First-principles data

According to SevenNet-l3i5 (machine-learned potential), tetragonal Ta2Ni2AlIn (space group P-4m2) has a G_Hill of 14.38 GPa, a Hill-averaged Young's modulus of 41.62 GPa, a C11 of 154.6 GPa, a C12 of 144.6 GPa, a C13 of 91.76 GPa and a C33 of 218.8 GPa.

At the HSE06 hybrid DFT level, monoclinic BaSrLaTaO6 (space group Cm) (ε = +3% along [001], all other strain components zero) (remark: doubtful) shows an orientationally averaged effective hole mass (harmonic average) of 2.921 m₀.